First-principles data

a regular Si-Si bond near the interface of SiO2 on relaxed Si0.25Ge0.75(001), 0.7 Å into the Si0.25Ge0.75 from interface 2, at a site bonded to 2 Ge + 1 O + 1 Si / HISS (remark: one site in one model; shallow levels aren't counted) / defect charge q stable over the whole Si0.25Ge0.75 bandgap 0.00 e